DFT results

Compound  Symmetry  Method  m_e* [m_0]
RbYGeS4  P21/m  r2SCAN+rVV10  0.88
Ac3Cu2AlO9  P-3m1  DFT-r2SCAN  0.74